Simulation summary

crystal  case  functional  remark  result
wurtzite-type AlN with yttrium substituted on 8.33% of the cation sites  stress-free, one quasi-random Al44Y4N48 cell, single domain  hybrid DFT (HSE06)  the same calculation in r2SCAN+rVV10 missed its lab check  piezoelectric charge coefficient (d33) 7.6 pm/V; piezoelectric charge coefficient (d31) -3.1 pm/V; piezoelectric charge coefficient (d15) -3.1 pm/V; d33,f piezo coefficient of a clamped thin film (c-axis direction) 5.35 pm/V
wurtzite AlN with Zn on 4.17% of the cation sites and Hf on 4.17% of the cation sites  stress-free, one quasi-random Al44Zn2Hf2N48 cell, single domain  DFT (r2SCAN)  the same calculation in r2SCAN+rVV10 missed its lab check  piezoelectric charge coefficient (d33) 6.0 pm/V; piezoelectric charge coefficient (d31) -2.4 pm/V; piezoelectric charge coefficient (d15) -2.6 pm/V; d33,f piezo coefficient of a clamped thin film (c-axis direction) 4.48 pm/V
Sc,V-codoped polar orthorhombic ZrO2 (Pca2₁) with 9.38% Sc and 9.38% V on the cation sites  stress-free, one quasi-random Zr26Sc3V3O64 cell, single domain, axis 1 the long one and 3 along the polarization as counted from fluorite  DFT (PBEsol)  not checked against measurements; functionals disagree widely  piezoelectric charge coefficient (d33) -2.0 pm/V; d33,f piezo coefficient of a clamped thin film (c-axis direction) -3.13 pm/V
polar orthorhombic HfO2 (space group Pca2_1) with compensating V_O on 1.56% of O sites and Al on 6.25% of cation sites, the dopants filling adjacent cation planes normal to the b axis in turn  stress-free, Hf30Al2O63 cell, single domain, axis 1 the long one and 3 along the polarization as counted from fluorite  DFT (PBEsol)  not checked against measurements  piezoelectric charge coefficient (d33) -2.6 pm/V; piezoelectric charge coefficient (d31) -5.6 pm/V; piezoelectric charge coefficient (d32) -1.3 pm/V; piezoelectric charge coefficient (d15) -4.5 pm/V; piezoelectric charge coefficient (d24) 8.5 pm/V; d33,f piezo coefficient of a clamped thin film (c-axis direction) -4.30 pm/V
Sr/Sn co-substituted wurtzite GaN with cation-site fractions of 25% Sr and 25% Sn  stress-free, one quasi-random Ga24Sr12Sn12N48 cell, single domain  hybrid DFT (HSE06)  the same calculation in r2SCAN+rVV10 missed its lab check  piezoelectric charge coefficient (d33) 8.5 pm/V; piezoelectric charge coefficient (d31) -3.8 pm/V; piezoelectric charge coefficient (d15) -4.9 pm/V; d33,f piezo coefficient of a clamped thin film (c-axis direction) 5.21 pm/V
Zn/Si co-substituted wurtzite Al0.67Sc0.33N with cation-site fractions of 4.17% Zn and 4.17% Si  stress-free, one quasi-random Al28Sc16Si2Zn2N48 cell, single domain  r2SCAN+rVV10  this method missed its lab check  piezoelectric charge coefficient (d33) 22.3 pm/V; piezoelectric charge coefficient (d31) -8.1 pm/V; piezoelectric charge coefficient (d15) -2.7 pm/V; d33,f piezo coefficient of a clamped thin film (c-axis direction) 11.88 pm/V
wurtzite-type GaN with lutetium substituted on 16.7% of the cation sites  stress-free, one quasi-random Ga40Lu8N48 cell, single domain  r2SCAN+rVV10  this method missed its lab check  piezoelectric charge coefficient (d33) 6.5 pm/V; piezoelectric charge coefficient (d31) -2.9 pm/V; piezoelectric charge coefficient (d15) -3.7 pm/V; d33,f piezo coefficient of a clamped thin film (c-axis direction) 4.26 pm/V
wurtzite AlN with Y on 50% of the cation sites  stress-free, one quasi-random Al24Y24N48 cell, single domain  DFT (LDA)  the same calculation in r2SCAN+rVV10 missed its lab check  piezoelectric charge coefficient (d33) 38.3 pm/V; piezoelectric charge coefficient (d31) -15.2 pm/V; piezoelectric charge coefficient (d15) -3.8 pm/V; d33,f piezo coefficient of a clamped thin film (c-axis direction) 16.97 pm/V
wurtzite GaN with Li on 8.33% of the cation sites and Ta on 8.33% of the cation sites  stress-free, one quasi-random Ga40Li4Ta4N48 cell, single domain  r2SCAN+rVV10  this method missed its lab check  piezoelectric charge coefficient (d33) 4.3 pm/V; piezoelectric charge coefficient (d31) -2.0 pm/V; piezoelectric charge coefficient (d15) -2.8 pm/V; d33,f piezo coefficient of a clamped thin film (c-axis direction) 2.99 pm/V
Hf-doped wurtzite Zn0.67Mg0.33O with Hf on 4.17% of cation sites and charge-compensating vacancies on 4.17% of cation sites  stress-free, one quasi-random Zn28Mg16Hf2O48 cell, single domain  DFT (PBEsol)  the same calculation in r2SCAN+rVV10 missed its lab check  piezoelectric charge coefficient (d33) 30.6 pm/V; piezoelectric charge coefficient (d31) -11.5 pm/V; piezoelectric charge coefficient (d15) -8.8 pm/V; d33,f piezo coefficient of a clamped thin film (c-axis direction) 13.32 pm/V
Li/P co-substituted wurtzite AlN with cation-site fractions of 16.7% Li and 16.7% P  stress-free, one quasi-random Al32Li8P8N48 cell, single domain  DFT (LDA)  the same calculation in r2SCAN+rVV10 missed its lab check; the gap is narrow, which makes responses unsure  piezoelectric charge coefficient (d33) 11.6 pm/V; piezoelectric charge coefficient (d31) -3.6 pm/V; piezoelectric charge coefficient (d15) -2.0 pm/V; d33,f piezo coefficient of a clamped thin film (c-axis direction) 8.65 pm/V
ZrO2:(Y,F) in the polar Pca2₁ phase, 12.5% cation-site Y and 6.25% anion-site F  stress-free, one quasi-random Zr28Y4O60F4 cell, single domain, axis 1 the long one and 3 along the polarization as counted from fluorite  DFT (LDA)  not checked against measurements  piezoelectric charge coefficient (d33) -3.1 pm/V; piezoelectric charge coefficient (d31) -0.2 pm/V; piezoelectric charge coefficient (d32) -2.3 pm/V; piezoelectric charge coefficient (d15) -1.1 pm/V; piezoelectric charge coefficient (d24) 8.9 pm/V; d33,f piezo coefficient of a clamped thin film (c-axis direction) -4.07 pm/V
wurtzite Al0.67Sc0.33N with Mg on 12.5% of the cation sites and compensating vacancies on 4.17% of the N sites  stress-free, one quasi-random Al26Sc16Mg6N46 cell, single domain  DFT (LDA)  the same calculation in r2SCAN+rVV10 missed its lab check  piezoelectric charge coefficient (d33) 72.4 pm/V; piezoelectric charge coefficient (d31) -24.1 pm/V; piezoelectric charge coefficient (d15) -2.4 pm/V; d33,f piezo coefficient of a clamped thin film (c-axis direction) 25.79 pm/V
Bi-substituted polar orthorhombic ZrO2 with Bi on 12.5% of cation sites and 3.12% of the O sites vacant to compensate it  stress-free, one quasi-random Zr28Bi4O62 cell, single domain, axis 1 the long one and 3 along the polarization as counted from fluorite  DFT (r2SCAN)  not checked against measurements; uncertain, as one strain is very soft  piezoelectric charge coefficient (d33) -2.8 pm/V; piezoelectric charge coefficient (d31) -5.8 pm/V; piezoelectric charge coefficient (d32) -4.1 pm/V; piezoelectric charge coefficient (d15) -11.2 pm/V; piezoelectric charge coefficient (d24) 9.4 pm/V
wurtzite AlN with Ca on 12.5% of the cation sites and Si on 12.5% of the cation sites  stress-free, one quasi-random Al36Ca6Si6N48 cell, single domain  hybrid DFT (HSE06)  the same calculation in r2SCAN+rVV10 missed its lab check  piezoelectric charge coefficient (d33) 6.2 pm/V; piezoelectric charge coefficient (d31) -2.6 pm/V; piezoelectric charge coefficient (d15) -3.6 pm/V; d33,f piezo coefficient of a clamped thin film (c-axis direction) 4.45 pm/V
wurtzite-type AlN with indium substituted on 50% of the cation sites  stress-free, one quasi-random Al24In24N48 cell, single domain  hybrid DFT (HSE06)  the same calculation in r2SCAN+rVV10 missed its lab check  piezoelectric charge coefficient (d33) 6.1 pm/V; piezoelectric charge coefficient (d31) -2.8 pm/V; piezoelectric charge coefficient (d15) -4.8 pm/V; d33,f piezo coefficient of a clamped thin film (c-axis direction) 4.20 pm/V